formula; symmetry; measured; theory; calculated band gap [eV]
CaI₂; P-3m1, #164; band gap = 6.0 eV; HSE06+D3; 4.4